Within r²SCAN+rVV10, a free-standing (110) slab of polar orthorhombic (Pca21) ZrO2 with 8 cation layers (bulk P along [001], NH-substituted surfaces (1 O replaced per 37 Å² on each)) (remark: the same calculation in HSE06 missed its lab check; sensitive to the arrangement of H; the k-mesh can miss a band edge) is found to have an IP (bulk VBM, average of both sides) of 6.02 eV.
Within r²SCAN+rVV10, an M-phase (P21/c) HfO2 (011) film with 8 layers of metal ions and vacuum on both sides (clean surface, 1×2 supercell) (remark: the same calculation in HSE06 missed its lab check; the k-mesh can miss a band edge) is found to have an IP (bulk VBM, average of both sides) of 6.37 eV.
a free-standing (100) film of 9 cation layers cut from anatase (I41/amd) TiO2 (bare) was studied in one-shot HSE06 on r²SCAN+rVV10 orbitals and geometries (remark: this method missed its lab check; the k-mesh can miss a band edge), where its IP (bulk VBM, average of both sides) equals 8.14 eV.
Within one-shot HSE06 on r²SCAN+rVV10 orbitals and geometries, an M-phase (P21/c) Hf0.5Zr0.5O2 (-101) film with 8 layers of metal ions and vacuum on both sides (alternately stacked Hf and Zr planes, 1 × (3 O removed, 2 N put in their place) per side per 35 Å² cell) (remark: not checked against measurements; the k-mesh can miss a band edge) is found to have an ionisation energy (mean of both faces) of 6.99 eV, an electron affinity E_vac − E_C (avg. of both sides) of 2.07 eV and a theoretical band gap (counting any surface states) of 4.92 eV.
Within one-shot HSE06 on r²SCAN+rVV10 orbitals and geometries, a free-standing (100) film of 5 cation layers cut from body-centred tetragonal (P42/mnm) GaN (clean slab, indexed to a 5.5 × 5.5 × 3.2 Å bulk cell) (remark: not checked against measurements; the k-mesh can miss a band edge) is found to have an ionisation energy (mean of both faces) of 6.38 eV, an electron affinity E_vac − E_C (avg. of both sides) of 3.28 eV and a theoretical band gap (counting any surface states) of 3.10 eV.
a free-standing (100) film of 8 cation layers cut from cubic (fluorite, Fm-3m) CeO2 (bare) was studied in r²SCAN+rVV10 (remark: not checked against measurements; the k-mesh can miss a band edge), where its ionisation energy (mean of both faces) equals 7.21 eV, its electron affinity E_vac − E_C (avg. of both sides) equals 5.36 eV and its theoretical band gap (counting any surface states) equals 1.86 eV.
an M-phase (P21/c) HfO2 (-111) film with 6 layers of metal ions and vacuum on both sides (no surface passivation, Be incorporated on Hf sites of the second cation layer from the top, 1 per 44 Å² cell along with 1 oxygen vacancy) was studied in r²SCAN+rVV10 (remark: not checked against measurements; the k-mesh can miss a band edge), where its IP (surface near the dopants) equals 6.82 eV, its ionisation energy of the far face equals 6.84 eV, its χ (dopant-side surface) equals 2.84 eV, its electron affinity of the far surface equals 2.85 eV and its theoretical band gap (counting any surface states) equals 3.99 eV.
a free-standing (0001) film of 4 cation layers cut from α (corundum, R-3c) Ga2O3 (indexed on a 5.0 × 5.0 × 13.4 Å cell, bare) was studied in one-shot HSE06 on r²SCAN+rVV10 orbitals and geometries (remark: this method missed its lab check; the k-mesh can miss a band edge), where its IP (bulk VBM, average of both sides) equals 7.89 eV.
an isolated slab of 6 cation layers cleaved from bulk rutile SnO2 (P42/mnm) along the (100) plane (adsorbate-free) was studied in one-shot HSE06 on r²SCAN+rVV10 orbitals and geometries (remark: this method missed its lab check; the k-mesh can miss a band edge), where its IP (bulk VBM, average of both sides) equals 9.23 eV.